Computed values

Q: What does PBEsol (partly with r2SCAN force constants) + T-matrix and Boltzmann transport give for the Mg interstitial in GaSb (gallium(III) antimonide) (charge +2, defect conc. 1E20 cm-3, w/o free-carrier scattering) (remark: the same calculation in r2SCAN missed its lab check on dopants that give free carriers; the defect's scattering is probably a little low; the host's gap nearly or wholly closes in this functional)?
A: The reduction of the lattice thermal conductivity at 300 K is 22 % and the added thermal resistivity at 300 K is 9.5 m K/kW.